Simulation summary

At the PBEsol+DMFT level, RhLa₂Ge (space group Amm2, no. 38) shows a largest long-lived d-shell local moment in the paramagnetic state of 0.044 μ_B, a largest instantaneous d-electron local moment of 1.199 μ_B and a quasiparticle mass renormalization of 1.023.
According to PBEsol+DMFT, Au₇Mn (space group I4/mmm, no. 139) has a largest long-lived d-shell local moment in the paramagnetic state of 3.902 μ_B and a largest instantaneous d-electron local moment of 3.970 μ_B.
According to PBEsol+DMFT, SnMn (space group P2₁3, no. 198) has a largest long-lived d-shell local moment in the paramagnetic state of 3.324 μ_B and a largest instantaneous d-electron local moment of 3.508 μ_B.
At the PBEsol+DMFT level, Ni₃IrSc₂ (space group R3̄m, no. 166) shows a largest long-lived d-shell local moment in the paramagnetic state of 0.090 μ_B, a largest instantaneous d-electron local moment of 1.030 μ_B and a quasiparticle mass renormalization of 1.302.
At the PBEsol+DMFT level, CrGa2Te4 (space group P-3m1) shows a largest long-lived d-shell local moment in the paramagnetic state of 4.075 μ_B and a largest instantaneous d-electron local moment of 4.196 μ_B.
According to PBEsol+DMFT, MnSe₂ (manganese diselenide) (space group P6₃/mmc, no. 194) (remark: not the ground state) has a largest long-lived d-shell local moment in the paramagnetic state of 3.125 μ_B and a largest instantaneous d-electron local moment of 3.379 μ_B.
According to PBEsol+DMFT, TiCo3Al2 (space group P4/mmm) has a largest long-lived d-shell local moment in the paramagnetic state of 0.285 μ_B, a largest instantaneous d-electron local moment of 1.592 μ_B and a quasiparticle mass renormalization of 1.522.
At the PBEsol+DMFT level, CoC₂N₂S₂ (space group C2/m, no. 12) (2 GPa) shows a largest long-lived d-shell local moment in the paramagnetic state of 2.754 μ_B and a largest instantaneous d-electron local moment of 2.816 μ_B.
According to PBEsol+DMFT, AuNb₂B₂ (space group Cmmm, no. 65) has a largest long-lived d-shell local moment in the paramagnetic state of 0.079 μ_B, a largest instantaneous d-electron local moment of 1.701 μ_B and a quasiparticle mass renormalization of 1.077.
According to PBEsol+DMFT, HfRh2Ga (space group I4/mmm) has a largest long-lived d-shell local moment in the paramagnetic state of 0.098 μ_B, a largest instantaneous d-electron local moment of 1.205 μ_B and a quasiparticle mass renormalization of 1.097.
According to PBEsol+DMFT, PtCo₅ (space group Cmmm, no. 65) has a largest long-lived d-shell local moment in the paramagnetic state of 0.853 μ_B, a largest instantaneous d-electron local moment of 1.650 μ_B and a quasiparticle mass renormalization of 2.267.
According to PBEsol+DMFT, Ru₂LiB₂ (space group P4/mbm, no. 127) has a largest long-lived d-shell local moment in the paramagnetic state of 0.138 μ_B, a largest instantaneous d-electron local moment of 1.479 μ_B and a quasiparticle mass renormalization of 1.194.
According to PBEsol+DMFT, V₃WC₄ (space group Amm2, no. 38) has a largest long-lived d-shell local moment in the paramagnetic state of 0.220 μ_B, a largest instantaneous d-electron local moment of 1.714 μ_B and a quasiparticle mass renormalization of 1.209.
According to PBEsol+DMFT, PtMn₃N (space group P4̄m2, no. 115) has a largest long-lived d-shell local moment in the paramagnetic state of 3.076 μ_B and a largest instantaneous d-electron local moment of 3.357 μ_B.
According to PBEsol+DMFT, NbBS (space group R3̄m, no. 166) has a largest long-lived d-shell local moment in the paramagnetic state of 0.036 μ_B, a largest instantaneous d-electron local moment of 1.675 μ_B and a quasiparticle mass renormalization of 1.061.
At the PBEsol+DMFT level, IrPd (space group P-6m2) shows a largest long-lived d-shell local moment in the paramagnetic state of 0.060 μ_B, a largest instantaneous d-electron local moment of 0.779 μ_B and a quasiparticle mass renormalization of 1.043.
At the PBEsol+DMFT level, paramontroseite VO2 (space group Pnma) (+2.4% biaxial strain in the (010) plane, other dimensions held) shows a largest long-lived d-shell local moment in the paramagnetic state of 0.735 μ_B, a largest instantaneous d-electron local moment of 1.589 μ_B and a quasiparticle mass renormalization of 2.222.
At the PBEsol+DMFT level, NiMgO₂ (space group Pmmm, no. 47) ([001] axis strained uniaxially by -1.5%) shows a largest long-lived d-shell local moment in the paramagnetic state of 1.876 μ_B and a largest instantaneous d-electron local moment of 1.906 μ_B.
According to PBEsol+DMFT, RuTi₂Si₂ (space group Immm, no. 71) has a largest long-lived d-shell local moment in the paramagnetic state of 0.130 μ_B, a largest instantaneous d-electron local moment of 1.625 μ_B and a quasiparticle mass renormalization of 1.169.
At the PBEsol+DMFT level, Rh₂CaGe₂ (space group I4/mmm, no. 139) shows a largest long-lived d-shell local moment in the paramagnetic state of 0.000 μ_B, a largest instantaneous d-electron local moment of 1.160 μ_B and a quasiparticle mass renormalization of 1.054.
According to PBEsol+DMFT, TaNi5 (space group Cmmm) has a largest long-lived d-shell local moment in the paramagnetic state of 0.101 μ_B, a largest instantaneous d-electron local moment of 1.030 μ_B and a quasiparticle mass renormalization of 1.420.
According to PBEsol+DMFT, Re₂NbZr (space group P4/mmm, no. 123) (shear strain of +3.38% between the [100] and [001] directions) has a largest long-lived d-shell local moment in the paramagnetic state of 0.044 μ_B, a largest instantaneous d-electron local moment of 1.689 μ_B and a quasiparticle mass renormalization of 1.008.
At the PBEsol+DMFT level, Sr2YScNi4Zn2 (space group C222) shows a largest long-lived d-shell local moment in the paramagnetic state of 0.038 μ_B, a largest instantaneous d-electron local moment of 0.936 μ_B and a quasiparticle mass renormalization of 1.115.
According to PBEsol+DMFT, Ni₃MgS₄ (space group P4̄3m, no. 215) (shear strain of +1.5% between the [001] and [110] directions) has a largest long-lived d-shell local moment in the paramagnetic state of 0.210 μ_B, a largest instantaneous d-electron local moment of 1.109 μ_B and a quasiparticle mass renormalization of 1.506.